{"compound": "TiMnFeSb", "space_group": "F-43m", "method": "DFT (r2SCAN)", "reflectivity (450 nm) [%]": 53, "reflectivity (550 nm) [%]": 56, "reflectivity (633 nm) [%]": 59, "reflectivity (650 nm) [%]": 59}
{"compound": "Tl2NiBr5", "space_group": "I4mm", "method": "r2SCAN+U+rVV10", "calculated lowest direct bandgap [eV]": 0.16, "calculated band gap in the presence of spin-orbit coupling [eV]": 0.12}